Simulation summary

1. Zn5Ag2Ru (space group I4/mmm, tetragonal): r2SCAN Bader volume averaged over Ru sites 17.7 Å^3, Bader volume averaged over Ag sites 17.2 Å^3, Bader volume averaged over Zn sites 12.8 Å^3
2. Y2HfSi2 (space group P4/mbm): r2SCAN Bader volume averaged over Y sites 16.2 Å^3, Bader volume averaged over Hf sites 23.6 Å^3, Bader volume averaged over Si sites 26.8 Å^3
3. Rh6ScGeP3 (space group P-6, hexagonal): r2SCAN Bader volume averaged over Sc sites 10.6 Å^3, Bader volume averaged over Rh sites 15.7 Å^3, Bader volume averaged over Ge sites 11.9 Å^3, Bader volume averaged over P sites 13.9 Å^3
4. Ga3Hf10Sb3 (space group P-62m, hexagonal): r2SCAN Bader volume averaged over Hf sites 17.5 Å^3, Bader volume averaged over Ga sites 22.9 Å^3, Bader volume averaged over Sb sites 27.8 Å^3